Simulation summary

Task: estimate the r2SCAN+rVV10 result for the reaction C8H11O3Si* + H2O → C8H12O3Si + OH* at a full inhibitor layer of trimethoxy(phenyl)silane (bound by SiPh(OMe)3 + H* → SiC8H11O2* + CH4O; 2.5 per nm²) on OH-terminated amorphous HfO2 (6.7 OH nm⁻²) (A = 1.19 nm² per cell) (remark: this method missed its lab check on layers' densities and losses; a higher saddle may lie on the way; an unconfirmed saddle; one patch of a glass that a learned potential made).
Answer: activation barrier (from the adsorbed state) 1.09 eV and transition-state energy (relative to the separated reactants) 0.28 eV

Q: What does transition-state theory on rev-vdW-DF2//r2SCAN+rVV10 give for the reaction WF6 → WF5* + F* at a full inhibitor layer of acetic acid (bound by AcOH → C2H3O2* + ½ H2; 7.4 per nm²), less one molecule per cell, on bare W(110) (1.48 nm² cell, gas at 10 Pa) (remark: not checked against measurements; from a constrained structure, not a true saddle; the inhibitors move aside, over an unknown barrier; with estimated vibrations)?
A: The log10 of the reverse rate constant in s⁻¹ (400 °C) is 2.7.

Task: estimate the rev-vdW-DF2//r2SCAN+rVV10 result for the reaction RuO4 → RuO3* + O* at a full inhibitor layer of 1-hexyne (bound by BuCCH → C6H9* + ½ H2; 5.6 per nm²) on bare TiN(100) (1.78 nm² cell) (remark: not checked against measurements; a surface atom is drawn up, over an unknown barrier; the inhibitors move aside, over an unknown barrier; the top may be a constrained point on the way into the layer; the top of the way in, as none of the reaction's own was located).
Answer: transition-state energy (relative to the separated reactants) -0.34 eV and shift of the transition-state energy by the inhibitor (inhibited less uninhibited surface, each at its best site) 5.27 eV

Task: estimate the optB88-vdW//r2SCAN+rVV10 result for HfCl4 adsorbed on a full inhibitor layer of phenol (bound by phenol + OH* → C6H5O* + H2O; 4.1 per nm²), less one molecule per cell, on OH-terminated amorphous SiO2 (4.1 OH nm⁻²) (A = 1.45 nm² per cell) (remark: not checked against measurements; one patch of a glass that a learned potential made; the slab has a lower form).
Answer: molecular adsorption energy (negative if bound) -0.75 eV